Calculated properties

Within r2SCAN, Ba7H12I2 (space group P-6) is found to have a formation energy relative to the convex hull of 5 meV atom⁻¹, an atomisation energy per atom of 3.01 eV atom⁻¹, a density of 4.56 g/cm^3 and a heat of formation with spin-orbit effects included of -0.870 eV atom⁻¹.
RbMgH3 (space group R-3m) was studied in r2SCAN, where its formation energy relative to the convex hull equals 6 meV atom⁻¹, its atomisation energy per atom equals 2.22 eV atom⁻¹ and its density equals 2.48 g/cm^3.